Simulation summary

compound  space group  case  theory  remark  result
zinc-blende ZnPo  -  electrons  r2SCAN + spin-orbit coupling  The undoped crystal's own electrons and holes change the coefficient by 10 μV/K or more up to 10¹⁸ per cm³ at 300 K, up to 10¹⁸ at 600 K and up to 10¹⁹ at 900 K, and the second set's often at heavier doping and lower temperature too. Those values hang on the gap, and on giving electrons and holes the same relaxation time. r2SCAN can close a real gap. HSE06 gives these bands no gap  Seebeck coefficient at 300 K (doping 1e+18 per cm³) -85 μV/K; Seebeck coefficient at 300 K (doping 1e+19 per cm³) -49 μV/K
trigonal LaMnCrO6  P-31c, no. 163  -  r2SCAN+U  without LO-TO splitting  highest zone-center phonon frequency 732 cm-1
rhombohedral CaRuF6  R-3, no. 148  -  DFT-r2SCAN  -  highest phonon frequency 676 cm-1; highest longitudinal phonon frequency at gamma 676 cm-1; mean phonon frequency 277 cm-1; Debye temperature of the mean phonon frequency 531 K; widest phonon gap 110 cm-1; zero point energy 51.4 meV/atom
tetragonal Ag2InBSe4  I-4, no. 82  -  DFT-r2SCAN  -  electronic permittivity 8.19; ionic permittivity 3.11; refractive index 2.86; birefringence 0.021; reflectance below the gap 0.233; electronic polarisability 31.7 Å³ per formula unit
trigonal ordered Ba0.5Sr0.5Fe2O4  P-31m, no. 162  -  r2SCAN+U  -  rms displacement along one axis at 298 K (Ba) 0.119 Å; rms displacement along one axis at 298 K (Sr) 0.088 Å; rms displacement along one axis at 298 K (Fe) 0.082 Å; rms displacement along one axis at 298 K (O) 0.115 Å
orthorhombic TiGeTe4  Cmc2_1, no. 36  holes  HSE06 + spin-orbit coupling  -  Seebeck coefficient at 300 K (doping 1e+18 per cm³) 402 μV/K; Seebeck coefficient at 300 K (doping 1e+19 per cm³) 212 μV/K; Seebeck coefficient at 300 K (doping 1e+20 per cm³) 97 μV/K; Seebeck coefficient at 300 K (doping 1e+21 per cm³) 33 μV/K
SmAgPb  P63mc  -  r2SCAN + spin-orbit coupling  The undoped crystal's own electrons and holes change the coefficient by 10 μV/K or more up to 10²⁰ per cm³ at 300 K, up to 10²⁰ at 600 K and up to 10²¹ at 900 K, and the second set's often at heavier doping and lower temperature too. Those values, of which some even have their sign reversed, hang on the overlap, and on giving electrons and holes the same relaxation time. r2SCAN can close a real gap. In the DFT code and without spin-orbit coupling, HSE06 gives these bands no gap  undoped carriers of each sign (300 K) 2.9e+20 per cm³; undoped carriers of each sign (600 K) 3.2e+20 per cm³; undoped carriers of each sign (900 K) 3.9e+20 per cm³
alpha-Ge3N4  -  at 300 K  DFT-r2SCAN  -  lattice thermal conductivity 45 W/(m K); isotopically pure lattice thermal conductivity 49 W/(m K); lattice thermal conductivity in 100 nm grains 14 W/(m K); lattice thermal diffusivity 21 mm²/s; isochoric heat capacity 2.19 MJ/(m³ K); heat capacity weighted anharmonic linewidth percent of frequency 0.21
monoclinic HfTeO5  C2/c, no. 15  -  DFT-r2SCAN  -  rms displacement along one axis at 298 K (Hf) 0.055 Å; rms displacement along one axis at 298 K (Te) 0.046 Å; rms displacement along one axis at 298 K (O) 0.084 Å
Al4C2SeS  I-4  -  DFT-r2SCAN  -  rms displacement along one axis at 298 K (Al) 0.073 Å; rms displacement along one axis at 298 K (C) 0.071 Å; rms displacement along one axis at 298 K (Se) 0.070 Å; rms displacement along one axis at 298 K (S) 0.072 Å
tetragonal TiAl3  I4/mmm, no. 139  -  DFT-r2SCAN  -  percent change of axes for 1 percent of volume (a) 0.33; percent change of axes for 1 percent of volume (c) 0.35
CuSnIrS4  Imma  -  HSE06 + spin-orbit coupling  -  undoped conductivity over relaxation time (a, 900 K) 0.00051 ×10¹⁸ per Ω m s; undoped conductivity over relaxation time (b, 900 K) 0.00070 ×10¹⁸ per Ω m s; undoped conductivity over relaxation time (c, 900 K) 0.00052 ×10¹⁸ per Ω m s
tetragonal ThOSe  P4/nmm, no. 129  -  r2SCAN + spin-orbit coupling  The undoped crystal's own electrons and holes change the coefficient by 10 μV/K or more up to 10¹⁸ per cm³ at 900 K, and the second set's often at heavier doping and lower temperature too. Those values hang on the gap, and on giving electrons and holes the same relaxation time. r2SCAN usually makes a gap too narrow. HSE06 gives these bands a gap of 1.36 eV  undoped conductivity over relaxation time (a, 600 K) 0.00018 ×10¹⁸ per Ω m s; undoped conductivity over relaxation time (a, 900 K) 0.0094 ×10¹⁸ per Ω m s; undoped conductivity over relaxation time (c, 600 K) 8.1e-05 ×10¹⁸ per Ω m s; undoped conductivity over relaxation time (c, 900 K) 0.0044 ×10¹⁸ per Ω m s
MnPt3O8  R-3m  -  r2SCAN+rVV10  -  formation energy -0.92 eV/atom
hexagonal LaIr3B2  P6/mmm, no. 191  -  PBEsol + spin-orbit coupling  -  phonon-limited resistivity at 300 K 48.0 μΩ cm
hexagonal MgAu2Ga  P6_3/mmc, no. 194  -  PBEsol + spin-orbit coupling  -  phonon energy below which half of the resistivity at 77 K lies 8.3 meV